{"formula": "N vacancy decorated with 2 H atoms in the interfacial region of Si₃N₄ on the polar faces of Al₀.₂₅Ga₀.₇₅N", "case": "1.4 Å into the Al0.25Ga0.75N from interface 1, the metal face, (0001), of Al0.25Ga0.75N against Si3N4", "xc": "HSE06", "remark": "one site in one model; not checked against measurements", "binding energy (positive if bound) relative to 2 separate atoms of interstitial H 5.8 Å into the Al0.25Ga0.75N (Fermi level at the CBM of Al0.25Ga0.75N) [eV]": 1.40}